GGA-PBEsol gives the (110) surface of TiNbCu4 (Amm2) (5.7 Å film) a γ_surf of 2.2 J/m2.
GGA-PBE predicts that the (010) surface of ScInN2 (C2/m) (4.9 Å film) has an average distance from each atom to its closest neighbor of 2.192 Å, a height difference between the highest and lowest nuclei in the film of 3.399 Å and a minimum distance between any two atoms of 2.040 Å.
r²SCAN predicts that ordered CaTe₀.₇₅Se₀.₂₅ (Pm3̄m, no. 221) has a directional harmonic mean hole mass ⟨1/m_h*⟩⁻¹ of 0.352 mₑ.
GGA-PBE predicts that ordered Hf₀.₅Ti₀.₅O₂ (P2₁/m, no. 11) has a unit-cell edge length a of 6.054 Å, a cell parameter along the b axis of 3.637 Å and a cell parameter along the c axis of 6.995 Å.
GGA-PBEsol gives GaAlPSb (R3m) a density of electronic states g(E) within roughly 0.2 eV on either side of the Fermi level of 0.077 states/eV per atom.
GGA-PBE gives the (110) surface of rock-salt TiN (Fm-3m) (8.9 Å film) a density of electronic states g(E) within roughly 0.2 eV on either side of the Fermi level of 0.390 states/eV per atom.
LAK gives β-germanium(IV) nitride (P6₃/m, no. 176) a computed max. energy gap near E_F of 2.767 eV and a computed HOMO-LUMO gap of 2.767 eV.
r²SCAN predicts that a (101̄0) slab of aluminium nitride (AlN) (about 8 Å thick, with In for the outermost Al) has a conduction band minimum below the vacuum level of 4.1 eV.
SevenNet-l3i5 (machine-learned potential) predicts that the (110) surface of intermetallic TiTaRu₂ (Fm3̄m, no. 225) (8.8 Å film) has a γ_surf of 1.6 J/m2.
GGA-PBEsol gives the (11-20) surface of MnSb (P63/mmc) (4.0 Å film) a γ_surf of 0.9 J/m2.
GGA-PBEsol predicts that the (100) surface of ordered Ta₀.₅Nb₀.₅N (Imm2, no. 44) (7.2 Å film) has an average distance from each atom to its closest neighbor of 2.095 Å, a height difference between the highest and lowest nuclei in the film of 5.748 Å and a minimum distance between any two atoms of 1.975 Å.
HSE06 predicts that the (110) surface of B3 titanium monocarbide (8.3 Å film) (remark: doubtful: the step to a band edge, which was taken from another method's bands, may not hold here) has a computed lowest direct bandgap of 0.908 eV.